Crystal; Space group; System; Method; Remark; Result
R3m InGaZnO4 with 11.1% of the Zn atoms replaced by Ti (1.4×10²¹ cm⁻³); -; Ga/Zn layer-ordered crystal, periodic neutral dopants, pristine r2SCAN cell, no SOC; r2SCAN; "the same calculation in HSE06 missed its lab check; dopant states pin the Fermi level, so the carrier count is an estimate"; "electron conductivity effective mass 0.550 m0; Drude plasma frequency 2.01 eV"
GaAs (110) face with all top gallium sites singly occupied by OH and all top arsenic sites singly occupied by hydrogen; -; "surface O atom (bonded to Ga, and to Hf of the adsorbate; level with the adsorbate-free surface's top heavy atom) beside the adsorbed product of the step O-H* + Hf(NMe2)4 → O-Hf(NMe2)3* + HNMe2, 0.74 nm⁻² coverage"; r²SCAN ΔSCF on r²SCAN+rVV10 geometries; "its lab check passed, but had no case like this; the surface is metastable, as it has a lower form; the product may have lower forms"; O 1s BE (vs. E_vac of the adsorbate-free surface, one-point calibration to experiment) 534.33 eV
antipolar orthorhombic (Pbca) ZrO2 doped with 3.12 cat.% Sr, charge-compensated by oxygen vacancies on 1.56% of the O sites; -; coherent with the (111) plane of the polar phase at +3% biaxial strain, in its own most stable orientation, one SQS supercell (Zr31SrO63); r2SCAN; not checked against measurements; "shortest pseudocubic lattice parameter 5.141 Å; pseudocubic lattice parameter bpc, with apc ≤ bpc ≤ cpc 5.178 Å; longest pseudocubic lattice parameter 5.349 Å"
the reaction CH2N* → CH2* + N* on W(110); -; -; rev-vdW-DF2; this method missed its lab check; activation barrier relative to the adsorbed reactant 0.92 eV
RhSi; Pnma; randomly placed Si atoms on Rh sites, 12.0 per 100 lattice sites, or 24% of the Rh sites, atoms at rest, averaged over directions; LDA + Kubo-Greenwood on PBEsol geometries; "not checked against measurements; the host has few or slow carriers, so it may be off severalfold; a cell changed shape, which a film might not allow"; "residual (zero-temperature) resistivity 268 μΩ-cm; specific residual resistivity of the defects ρ0/c 22 μΩ cm per % of sites"
Zr2NiP2; P63/mmc; r2SCAN structure; r²SCAN+SOC + Boltzmann transport with a constant relaxation time; the same calculation in r2SCAN missed its lab check on Hall coefficients for a constant mean free path; "normal Hall coefficient at 295 K (low field along a, negative for n-type conduction) -30.8 ×10⁻¹⁰ m³/C; ordinary weak-field Hall coefficient at 295 K with the field along the c axis (negative for electron-like carriers) -20.7 ×10⁻¹⁰ m³/C; direction-averaged ordinary low-field Hall coefficient RH at 295 K (negative for electrons) -27.4 ×10⁻¹⁰ m³/C"
atomic chlorine on hydrogen-terminated silicon (111) with one hydrogen per top-layer silicon atom; -; adsorbate density 0.87 nm^-2; r²SCAN+rVV10; "a bond of the surface opens; some Bader basins are ill defined"; Q_Bader(adsorbate), net -0.77 e
gas-phase reaction ReF6 → ReF5 + F; -; -; PBE0-D3(BJ); spin-orbit coupling is treated only roughly; "bond dissociation enthalpy at 298 K 375.4 kJ mol⁻¹; ΔS_rxn at 298 K and 1 bar 150 J/(mol K)"
c-BP; -; As on the B site (As_B), net charge +1, 1 unpaired e⁻, 1E20 defects/cc, free-carrier scattering omitted; r²SCAN + T-matrix and Boltzmann transport; "this method missed its lab check on dopants that give free carriers; leaves out scattering by the defect's spin or reorientation"; "average inverse phonon lifetime due to defects at 1.5 THz 0.30 ns⁻¹; average inverse phonon lifetime due to defects at 2 THz 1.2 ns⁻¹; average inverse phonon lifetime due to defects at 3 THz 16 ns⁻¹; average inverse phonon lifetime due to defects at 4 THz 570 ns⁻¹; average inverse phonon lifetime due to defects at 6 THz 79 ns⁻¹; average inverse phonon lifetime due to defects at 8 THz 110 ns⁻¹"
W adatom on freestanding h-BN monolayer with one B vacancy and 3 O substituents on its rim; -; -; r²SCAN+rVV10; "this method missed its lab check; the top is a crossing of two electronic states"; "ETS (through-sheet penetration, free atom = 0) 1.86 eV; energy change on moving one W atom from the bulk to the transition state for crossing the sheet 10.22 eV; relative energy of the pass-through transition state (zero: adatom on pristine sheet) 2.20 eV"
SiCl3I adspecies on the Si termination of tetragonal WSi2(112); -; -; rev-vdW-DF2; -; "ΔE_ZPE,ads 0.02 eV; adsorbate net charge from Bader charge analysis -0.04 e; work function change upon adsorption at one adsorbate per 1.24 nm² -0.04 eV; maximum harmonic vibrational wavenumber of the adsorbate 575 1/cm"
BiCu; No. 51; geometry optimized at the r²SCAN level, axis convention b < a < c; r2SCAN; without dispersion, so weakly bound layers or chains may lie too far apart; "product of bulk resistivity and electron mean free path for current along a, with constant mean free path 12.1 ×10⁻¹⁶ Ω m²; ρλ along the b axis at constant λ 16.4 ×10⁻¹⁶ Ω m²; product of bulk resistivity and electron mean free path for current along c, with constant mean free path 95.7 ×10⁻¹⁶ Ω m²; resistivity scaling figure of merit ρλ (constant-λ approximation, from orientation-averaged σ) 19.5 ×10⁻¹⁶ Ω m²"
reaction Ti(CH3CH(CH3)O)2* → Ti(CH3CH(CH3)O)(CH3C(CH3)O)* + H* on Al-terminated γ-TiAl(110); -; -; harmonic transition-state theory on r²SCAN+rVV10//rev-vdW-DF2; "the same calculation in rev-vdW-DF2 missed its lab check on barriers; the energy of spin polarization is rev-vdW-DF2's; the barrier may be too low, as DFT didn't follow the whole path; the slab's lower magnetic state isn't used"; "200 °C forward rate constant, log10(k/s⁻¹) 4.1; 300 °C forward rate constant, log10(k/s⁻¹) 5.6; 400 °C forward rate constant, log10(k/s⁻¹) 6.6; log10(k_rev/s⁻¹) at 300 °C, per site at unit coverages 7.2"
Ti_Co defect 0.9 Å beneath the Co/Si-terminated (100) surface of CoSi; -; -; RPBE on rescaled rev-vdW-DF2 geometries; "the same calculation in rev-vdW-DF2 missed its lab check on pure metals; the clean slab may be magnetic"; E_f(Ti_Co) vs. solid Ti and FM bulk Co 0.13 eV
a Si dangling bond (backed by two O and one Ge) with added F near the interface of SiO2 on Ge(001); -; 1.1 Å into the amorphous SiO2 from interface 2; r2SCAN; "one site in one model; the site was built around H, so may be tight; a lower structure may be missing; not checked against measurements"; "Eb vs. free F atom (EF = EV of Ge, positive if bound) 5.56 eV; energy required to remove F as a free atom with EF at the center of the Ge bandgap 5.69 eV; F binding energy with respect to the isolated atom, Fermi energy at the conduction-band edge of Ge (positive if binding is favourable) 5.82 eV"
amorphous Ga2O3; -; "Ga atom (bonded to 4 O; 3.92 Å from the defect) at interstitial H (charge +1; as a hydroxyl; nearest metals Ga at 2.3 Å, Ga at 2.4 Å, Ga at 2.5 Å, Ga at 2.7 Å and Ga at 3.1 Å)"; r2SCAN; "such values missed their lab check; a learned potential made the glass"; "nuclear quadrupole coupling constant C_Q of ⁷¹Ga 20.1 MHz; asymmetry parameter of the nuclear quadrupole interaction 0.43"
CF on the bare TiN(100) surface; -; coverage 0.86 per nm², reacted: split into C (on N and Ti) and F (on Ti), 1 C-F bond opened; RPBE; "the same calculation in r2SCAN+rVV10 missed its lab check; other products may be lower"; reactive adsorption energy from the gas (negative if exothermic) -4.25 eV
gaseous NbCl5; -; name: niobium pentachloride; ωB97X-D3(BJ); -; "energy of zero-point vibrations 0.189 eV; harmonic wavenumber of the lowest-frequency vibration 60 1/cm; highest harmonic frequency 454 1/cm"
fcc Rh Σ5(001) twist GB with H solute; -; solute coverage 1.38 atoms/nm²; PBEsol; the same calculation in r2SCAN missed its lab check; solute segregation energy from its most stable site in bulk Rh to the most favourable segregation site (negative for exothermic segregation) -0.26 eV
methylated amorphous SiO2 with 2.8 Si-CH3/nm² and 1.4 OH/nm² (model of SiOCH); -; reaction O-H* + MoO2Br2 → O-MoO2Br* + HBr, 1.45 nm² supercell, gas pressure 10 Pa; transition-state theory on rev-vdW-DF2//r²SCAN+rVV10; "not checked against measurements; one patch of a glass that a learned potential made; the slab may have a lower form"; "Arrhenius activation energy of the gaseous product's desorption step, 250 °C 0.22 eV; base-10 logarithm of the product desorption rate constant in s⁻¹ at 250 °C 12.6"
full-Heusler Pd2ScSn; -; -; RPBE + Boltzmann transport with electron-phonon scattering; the same calculation in r2SCAN missed its lab check; "ρph(295 K) 45.8 μΩ-cm; λ_mfp at 295 K, from ρλ/ρe-ph 3.08 nm"
SiO2 on the polar faces of 4H-SiC; -; "C atom (bonded to 1 C at 1.29 Å and 3 Si at 1.95 to 2.04 Å; bonded to the added C; 3.4 Å into the 4H-SiC from the interface at the C face (000-1) of 4H-SiC) at interstitial C (charge +2; 2.3 Å into the 4H-SiC from the interface at the C face (000-1) of 4H-SiC) in a stack"; PBEsol ΔSCF on HSE06 geometries; "atoms' shifts narrowly missed their lab check; one small model of the interface; a final state kept from drawing electrons into an empty level"; "C 1s core-level shift relative to the same atom in the defect-free structure 2.67 eV; contribution of initial-state effects to the carbon 1s XPS shift compared with the same atom without the defect 2.75 eV; final-state component of the C 1s CLS vs. the same atom in the defect-free cell -0.08 eV"
bare TiSi2 (001) substrate (C54 phase); -; F atom (bonded to Ti of the surface) of reacted octafluorocyclobutane (split into F (on Ti), C4F5 (on Ti) and 2 × F (on Si and Ti)), 0.64 nm⁻² coverage; r²SCAN ΔSCF on r²SCAN+rVV10 geometries; "its lab check passed, but had no case like this; the thin slab distorts; the surface is metastable, as it has a lower form; other products may be lower"; fluorine 1s electron binding energy below the Fermi level after calibration against a single experimental peak 683.57 eV
the gas-phase reaction Ge(iPr)4 → Ge(iPr)3 + iPr; -; -; PBE0-D3(BJ); -; "bond dissociation enthalpy at 298 K 283.1 kJ mol⁻¹; ΔS_rxn at 298 K and 1 bar 227 J/(mol K)"